compound & symmetry & system & theory & result \\
\hline
MgTiNi & P4/nmm, #129 & v$_{\mathrm{Mg}}^{0}$ center, 24-atom host supercell & DFT-r2SCAN & mean radial displacement of the defect's first coordination shell (positive outward) 0.007 Å; greatest distance moved by any host atom 0.086 Å \\
Mn4FeAl5 & P4/mmm & - & DFT-PBEsol & lowest q = 0 optical phonon frequency ν$_{opt}$ (minus sign if imaginary) 95.93 1/cm \\
MgScIrNi & F-43m & (110) surface, 4.4 Å film & DFT-r2SCAN & mean nearest-neighbour distance 2.523 Å; height difference between the highest and lowest nuclei in the film 2.569 Å; shortest interatomic distance 2.454 Å \\
Pd$_{4}$Te & Fdd2, #43 & (010) slab, 13.2 Å slab & TM & E$_{vac}$ − E$_{F}$ 4.64 eV \\